First-principles data

silicon substituted for carbon near the interface of SiO2 with the (1-100) face of 4H-SiC, mixed O/Si coordination (1 O, 3 Si), 0.2 Å inside a-SiO2 from interface 2 | TASK (remark: one site in one model; one charge is only metastable; the same calculation in HSE06 missed its lab check) | transition level above valence band of 4H-SiC (0/-1) 3.32 eV | transition level above valence band of 4H-SiC (-1/-2) 3.66 eV
a Si vacancy near the interface of Al2O3 on 4H-SiC(0001), 1.4 Å into the 4H-SiC from interface 2, the C face, (000-1), of 4H-SiC against Al2O3, at a site bonded to 4 C | HSE06 hybrid DFT (remark: one site in one model; the defect moves or rebonds away from this site; includes a wider rearrangement of the stack; not converged with the cell's size; this method missed its lab check) | transition level above valence band of 4H-SiC (+2/0) 2.81 eV | transition level below conduction band of 4H-SiC (+2/0) 0.33 eV | transition level above valence band of amorphous Al2O3 (+2/0) 5.28 eV | transition level below conduction band of amorphous Al2O3 (+2/0) 0.15 eV